[BEEF-vdW] La2Au4GaGe3 (space group P-4m2), Tl substituting for Ga, 1 in 4: near-Fermi-level density of states (DOS, window half-width ≈ 0.4 eV) = 0.402 states/eV per atom
[HISS] BaLa3 (110) (space group P4/mmm), 10.5 Å film: calculated bandgap energy = 0.00 eV
[r2SCAN] ordered Hf0.5Zr0.5N (100) (space group Pmmn), 14.1 Å film: surface energy = 2.61 J m-2
[BEEF-vdW] Rh2Pt3 (110) (space group I4/mmm), 3.9 Å film: calculated bandgap energy = 0.00 eV
[PBEsol] Na2TlNbO4 (space group I-42m), (100) surface, 5.9 Å film: IP = 6.17 eV
[r2SCAN] Sr2CuO2F2 (space group Fmmm): a-axis lattice constant = 5.588 angstrom, lattice parameter b = 5.595 angstrom, unit cell dimension c = 12.82 angstrom, ρ = 5.115 g/cm^3, ⟨dNN⟩ = 2.260 angstrom, average bond length from Sr to its 8 closest atoms = 2.547 angstrom
[PBEsol+DMFT] LiMoOsAl (110) (space group F-43m), 4.3 Å film: maximum long-time d-shell magnetic moment in the paramagnetic phase = 0.269 μ_B, largest instantaneous d-shell magnetic moment = 1.806 μ_B, quasiparticle mass enhancement 1/Z = 1.118
[HSE06] MgIn2Se4 (space group Fd-3m), neutral Mg vacancy (V_Mg), 28-atom cell (remark: doubtful: the run may have ended in a false, metastable or unconverged electronic or spin state): calculated widest band gap in the vicinity of the Fermi level = 1.762 eV, calculated energy of the lowest unoccupied state relative to the highest occupied state = 0.000 eV
[WC] Ti3Nb2 (001) (space group I4/mmm), 21.8 Å film (remark: doubtful: it includes the strain energy of another functional's geometry): surface energy = 1.81 J m-2
[PBE0] Cd4Hg2S3Te3 (space group Cm): calculated bandgap energy = 1.17 eV
[PBEsol] Ir2Rh3 (space group P2_1/m): lowest zone-centre optic mode frequency (negative when imaginary) = 129.5 1/cm
[HSE06] MAX-phase Ta2GaC: near-Fermi-level density of states (DOS, window half-width ≈ 0.4 eV) = 0.286 states/eV per atom
[PBEsol] Ca2MgZn4Al3 (space group C222): a-axis lattice constant = 5.936 angstrom, lattice parameter b = 5.955 angstrom, unit cell dimension c = 11.13 angstrom
[rVV10] CoC4N2H4Cl2 (space group Cmmm), two-dimensional crystal, 3 layers (remark: doubtful): electron affinity = 4.31 eV
[OFR2] NbGe (space group P213), (001) surface, 12.7 Å film (remark: doubtful: it includes the strain energy of another functional's geometry): surface energy = 1.80 J m-2
[r²SCAN+D3(BJ)] SbS (space group P-3m1), neutral antisite Sb on the S sublattice (Sb_S) (site 3 of 3), 36-atom cell, Sb-rich: E_f = 1.07 eV
[r2SCAN] TiTaWRu (space group P4mm), neutral Ta vacancy (V_Ta), 32-atom cell: near-Fermi-level density of states (DOS, window half-width ≈ 0.4 eV) = 0.641 states/eV per atom
[HSEsol] ordered Ga0.2Al0.8P0.2As0.8 (010) (space group Imm2), 10.0 Å film: IP = 5.83 eV
[r²SCAN+rVV10] As2Se3 (space group C2/m), Ti incorporated on the As sublattice (Ti_As) (6-fold site), 12.5% Ti: a-axis lattice constant = 13.60 angstrom, lattice parameter b = 3.736 angstrom, unit cell dimension c = 9.471 angstrom, average nearest-neighbor distance at the 6-coordinate dopant site = 2.617 angstrom, relative change in mean atomic volume = -0.729 %
[r2SCAN] In2GaAl2P3Sb2 (space group C2): enthalpy of formation = -0.36 eV atom⁻¹
[PBEsol+DMFT] CrCuAl2 (space group P4/mmm), neutral antisite Cu on the Al sublattice (Cu_Al), 32-atom cell: maximum long-time d-shell magnetic moment in the paramagnetic phase = 2.089 μ_B, largest instantaneous d-shell magnetic moment = 2.760 μ_B
[HSE06] Ag5Al4 (space group I4/mmm), (100) surface, 8.7 Å film (remark: doubtful): workfunction = 4.22 eV
[PET-OMAD-S (machine-learned potential)] TiNbCAs (space group P-3m1), neutral antisite Nb on the As sublattice (Nb_As), 32-atom cell, from the pure elements: E_f = 3.46 eV
[r2SCAN] Pd2Zn5 (space group P4/mbm), (100) surface, 4.4 Å film: workfunction = 4.11 eV